Simulation summary

Task: estimate the DFT (PBEsol) result for hexagonal WMoN2 (P63/mmc, #194).
Answer: electronic density of states near the Fermi level (within about 0.2 eV) 0.344 states/eV per atom